| crystal | space group | functional | result |
|---|---|---|---|
| MoTe4TiV | Cm | r2SCAN meta-GGA | largest atom-resolved magnetic moment 2.36 μ_B; saturation magnetisation μ_0M_s 0.00 T; ferromagnetic stabilization energy relative to the lowest competing magnetic order -53 meV per magnetic atom |
| TiTa2B2 | P4/mbm | r2SCAN meta-GGA | average volume per atom 12.1 Å³/atom |